| crystal | symmetry | case | functional | result |
|---|---|---|---|---|
| NaCaAsO4 | Pnma | +1.5% biaxial strain in the (001) plane | B3LYP | calculated minimum direct band gap 5.668 eV |
| tetragonal ordered In0.5Ga0.5N | #115 | uniaxial strain ε = +1% along [110] | GGA-PBE | E_strain -0.220 meV atom⁻¹; stress along the uniaxial loading direction (positive for tension) 1.153 GPa |